bare (0001)-oriented titanium surface, C atom (in CH3O; bonded to 3 H and O) of reacted MeOH (split into CH3O (on Ti) and H (on Ti)), θ = 0.84 nm⁻² | r2SCAN+rVV10 (remark: other products may be lower) | internuclear distance of the carbon-hydrogen bond: 1.09 angstrom | internuclear distance of the carbon-oxygen bond: 1.44 angstrom | height h above the top non-H atom of the adsorbate-free slab: 2.8 angstrom
adsorbate-free hexagonal La2O3(0001), C atom (bonded to H and 2 C, and to La of the surface) of intact adsorbed acetylacetone (enol), θ = 0.83 nm⁻² | r2SCAN+rVV10 (remark: at best metastable, as a reacted form is lower) | internuclear distance of the carbon-hydrogen bond: 1.09 angstrom | minimum C–C bond length: 1.37 angstrom | maximum bond distance r_max(C–C): 1.51 angstrom | r(C_ads–La_surf): 2.87 angstrom | height h above the top non-H atom of the adsorbate-free slab: 2.1 angstrom
OH-covered 4H-SiC (0001) face (one OH per topmost silicon atom), C atom (bonded to H, O and 2 C) of intact adsorbed AlMe2(OiPr), θ = 1.02 nm⁻² | r2SCAN+rVV10 (remark: an idealized termination) | internuclear distance of the carbon-hydrogen bond: 1.10 angstrom | internuclear distance of the carbon-oxygen bond: 1.45 angstrom | bond distance R(C–C): 1.52 angstrom | height h above the top non-H atom of the adsorbate-free slab: 3.0 angstrom
a-Al2O3 with OH coverage of 7.2 nm⁻², C atom (bonded to 2 H, O and C; one of 3 alike) of intact adsorbed (3-aminopropyl)triethoxysilane, θ = 0.45 nm⁻² | r2SCAN+rVV10 (remark: one small patch, and a learned potential made the glass; the surface is metastable, as it has a lower form) | internuclear distance of the carbon-hydrogen bond: 1.09 angstrom | internuclear distance of the carbon-oxygen bond: 1.45 angstrom | bond distance R(C–C): 1.51 angstrom | height h above the top non-H atom of the adsorbate-free slab: 2.2 angstrom
bare W(110), C atom (in C2H6N; bonded to 3 H and N; one of 4 alike) of the adsorbed product of the step Ti(NMe2)3* → Ti(NMe2)2* + NMe2* (earlier: Ti(NMe2)4 dissociates at its bond to NMe2), coverage 0.88 per nm² | r2SCAN+rVV10 (remark: the product may have lower forms) | internuclear distance of the carbon-hydrogen bond: 1.10 angstrom | internuclear distance of the carbon-nitrogen bond: 1.47 angstrom | height h above the top non-H atom of the adsorbate-free slab: 2.7 angstrom
unpassivated diamond (100) 2×1 with symmetric dimers, C atom (bonded to 3 H and C; C-C 1.51 Å) of intact adsorbed acetylacetone (enol), θ = 0.99 nm⁻² | r2SCAN+rVV10 (remark: at best metastable, as a reacted form is lower) | internuclear distance of the carbon-hydrogen bond: 1.09 angstrom | height h above the top non-H atom of the adsorbate-free slab: 2.1 angstrom
hydroxylated monoclinic HfO2(-111), with 2.3 terminal OH and 2.3 bridging OH per nm², C atom (bonded to 3 H and O; C-O 1.43 Å; one of 3 alike) of intact adsorbed Ti(OMe)4, coverage 0.76 per nm² | r2SCAN+rVV10 (remark: a bond of the surface opens) | internuclear distance of the carbon-hydrogen bond: 1.09 angstrom | height h above the top non-H atom of the adsorbate-free slab: 1.5 angstrom
α-cristobalite SiO2(101) surface with 4.9 Cl atoms per nm², C atom (in CH3AlCl; bonded to 3 H and Al) of reacted AlMe2Cl (split into CH3AlCl2 (with Cl from the slab, on Cl) and CH3 (on Si)), θ = 0.61 nm⁻² | r2SCAN+rVV10 (remark: other products may be lower) | internuclear distance of the carbon-hydrogen bond: 1.09 angstrom | internuclear distance of the carbon-aluminum bond: 1.93 angstrom | height h above the top non-H atom of the adsorbate-free slab: 1.6 angstrom
clean InP(110), C atom (bonded to H, O and 2 C) of intact adsorbed iPrOH, θ = 0.68 nm⁻² | r2SCAN+rVV10 | internuclear distance of the carbon-hydrogen bond: 1.10 angstrom | internuclear distance of the carbon-oxygen bond: 1.46 angstrom | bond distance R(C–C): 1.51 angstrom | height h above the top non-H atom of the adsorbate-free slab: 2.5 angstrom
β-Si3N4 (10-10) facet functionalized with NH2 at 4.5/nm² and NH at 4.5/nm², C atom (in C5H7O2, which has no bond to the surface; bonded to H and 2 C) of reacted acetylacetone (enol) (split into C5H7O2 (with no bond to the surface) and H (on N)), θ = 0.76 nm⁻² | r2SCAN+rVV10 (remark: other products may be lower) | internuclear distance of the carbon-hydrogen bond: 1.08 angstrom | minimum C–C bond length: 1.41 angstrom | maximum bond distance r_max(C–C): 1.42 angstrom | height h above the top non-H atom of the adsorbate-free slab: 1.5 angstrom
Pt(111)-(2×2)-O (θ = 1/4, fcc sites), C atom (in C5H4N; bonded to H, N and C) of reacted pyridine (split into C5H4N (on O and Pt) and H (on Pt)), θ = 0.94 nm⁻² | r2SCAN+rVV10 (remark: other products may be lower) | internuclear distance of the carbon-hydrogen bond: 1.08 angstrom | internuclear distance of the carbon-nitrogen bond: 1.36 angstrom | bond distance R(C–C): 1.37 angstrom | height h above the top non-H atom of the adsorbate-free slab: 1.8 angstrom
hydroxylated β-Ga2O3(010) surface with 5.8 terminal and 5.8 bridging OH groups per nm², C atom (in C4H10Ga; bonded to 2 H, C and Ga; C-C 1.54 Å, C-Ga 1.97 Å) of the adsorbed product of the step O-H* + GaEt3 → O-GaEt2* + C2H6, θ = 0.73 nm⁻² | r2SCAN+rVV10 (remark: the product may have lower forms) | internuclear distance of the carbon-hydrogen bond: 1.09 angstrom | height h above the top non-H atom of the adsorbate-free slab: 0.6 angstrom
Si0.5Ge0.5(100)-(2×1):H with one H per dimer atom, C atom (bonded to 2 H, and to Si and Ge of the surface) of intact adsorbed CH2, θ = 0.82 nm⁻² | r2SCAN+rVV10 (remark: one random arrangement of the alloy; partly dissociated, with a bond stretched by over 18%; at best metastable, as a reacted form is lower; a bond of the surface opens) | internuclear distance of the carbon-hydrogen bond: 1.10 angstrom | r(C_ads–Si_surf): 1.89 angstrom | r(C_ads–Ge_surf): 1.99 angstrom | height h above the top non-H atom of the adsorbate-free slab: 1.0 angstrom
hydroxylated monoclinic ZrO2(-111), with 4.5 bridging OH per nm², C atom (bonded to H, N and C, and to Zr of the surface) of intact adsorbed pyrrole, coverage 0.75 per nm² | r2SCAN+rVV10 | internuclear distance of the carbon-hydrogen bond: 1.08 angstrom | internuclear distance of the carbon-nitrogen bond: 1.37 angstrom | bond distance R(C–C): 1.39 angstrom | r(C_ads–Zr_surf): 2.88 angstrom | height h above the top non-H atom of the adsorbate-free slab: 1.2 angstrom
bare (111)-oriented palladium surface, C atom (in CH3; bonded to 3 H, and to Pd of the surface) of the adsorbed product of the step AlMe3 → AlMe2* + Me*, θ = 0.95 nm⁻² | r2SCAN+rVV10 (remark: the product may have lower forms) | internuclear distance of the carbon-hydrogen bond: 1.09 angstrom | r(C_ads–Pd_surf): 2.04 angstrom | height h above the top non-H atom of the adsorbate-free slab: 2.1 angstrom
bare Ru(0001), C atom (bonded to 3 H and C; one of 3 alike) of intact adsorbed dicobalt hexacarbonyl tert-butylacetylene, coverage 0.63 per nm² | r2SCAN+rVV10 (remark: partly dissociated, with a bond stretched by over 18%) | internuclear distance of the carbon-hydrogen bond: 1.09 angstrom | bond distance R(C–C): 1.54 angstrom | height h above the top non-H atom of the adsorbate-free slab: 4.1 angstrom